First-principles data

- Cr2SnC (R3m): rMS-RPBEl volume 13 Å³/atom
- CuTlSe2 (P-4m2): HSE calculated band gap 0.0 eV
- D019 Fe3Ga (P63/mmc), -2% uniaxial strain along [0001]: r²SCAN calculated band gap 0.0 eV
- Li2TiBr6 (P-31m): RS-DDH calculated band gap 3.0 eV
- C22H32S4 (P-1): SCC-DFTB+LJ (tight binding) (remark: doubtful) mean electron effective mass 3.09 m_e
- Pb3HgTe4 (C2/c), 42% unlike-species pairs, P1 ordering: PET-OMat-S (machine-learned potential) shear modulus (Hill average) 12.72 GPa, Young's modulus (Hill average) 32.05 GPa, highest zone-centre vibration of the computed cell 127.7 cm⁻¹, energy relative to the C2/m order 1.568 meV/atom, Poisson's ratio (Hill average) 0.260, longitudinal speed of sound in a polycrystal 2.237 km/s
- Sr3WO6 (C2/m): SevenNet-l3i5 (machine-learned potential) volume 15 Å³/atom
- Fe5Ga (P4/mmm): GGA-PBEsol elastic constant C13 150.2 GPa, elastic constant C33 240.5 GPa, elastic constant C44 121.0 GPa, largest spin moment on one atom 2.277 μB, Poisson's ratio (Hill average) 0.285
- GeCl3 (R-3), 2 GPa: PBEsol0 onset of strong absorption (10 per μm) 5.621 eV, extinction coefficient at 589 nm 0.000
- Rh8AgAu (P2/m): r²SCAN density 13.01 g/cm³, mean distance to the nearest neighbour 2.669 Å, lattice constant a 4.718 Å, lattice constant b 2.722 Å, lattice constant c 11.33 Å, β of the conventional cell 98.01 °
- Mn2FeCoC4 (I-4): GGA-PBEsol formation energy 0.4 eV/atom
- Zr3Sb4 (I4/mmm): HSE (remark: doubtful: it includes the strain energy of another functional's geometry) formation energy -0.7 eV/atom
- SrCrF6 (R-3m): GGA-PBEsol largest spin moment on one atom 1.909 μB
- Cd2Mg2SSe3 (P3m1): GGA-PBEsol mean electron effective mass 0.14 m_e
- In4BP5 (R3m): vdW-DF2 formation energy 0.0 eV/atom
- C2H4Bi4 (Cc): HSE06+D3(BJ) calculated band gap 0.9 eV
- NiGaSi2O6 (R3), 100% unlike-species pairs, R3 ordering: GGA-PBEsol volume 9 Å³/atom
- Al2B3N3P2 (I-4m2): PET-OMat-S (machine-learned potential) formation energy -0.4 eV/atom
- V4CoNi4 (I4/mmm): GGA-PBEsol volume 11 Å³/atom
- Mn5Co6Ga (Cmmm): PBEsol+DMFT largest lasting moment of a d shell in the paramagnet 3.224 μB, largest instantaneous moment of a d shell 3.453 μB
- La3ZnO (Pm-3m): r2SCAN+rVV10 density of states within about 0.2 eV of the Fermi level 0.663 states/eV per atom
- Rb2InBiCl6 (R3): MACE-MPA-0 (machine-learned potential) elastic constant C44 7.98 GPa, Poisson's ratio (Hill average) 0.341, longitudinal speed of sound in a polycrystal 2.693 km/s, transverse speed of sound in a polycrystal 1.322 km/s, elastic Debye temperature 132.2 K
- Cd7Se6Te (R3m): Stillinger-Weber (force field) volume 29 Å³/atom
- IrAuF6 (R-3): LC-ωPBE largest spin moment on one atom 1.449 μB